According to r2SCAN-L, neutral antisite aluminum on the platinum sublattice (next to 8 Al and 2 Ir) in IrPt2CuAl8 [C222] (36-atom host supercell, chemical potentials taken from the elemental phases) (remark: doubtful: it includes the strain energy of another functional's geometry) has a formation energy of 1.17 eV.

According to DFT-r2SCAN, In8Al [I4/mmm] (remark: doubtful) has a density of states within about 0.2 eV of the Fermi level of 0.400 states/eV per atom.

According to DFT-PBEsol, Ru2CoNiAl4 [Cmmm] has a volume of 12.4 Å³/atom.

At the DFT-PBEsol level, CdSnO3 [R3c] shows a volume of 12.4 Å³/atom.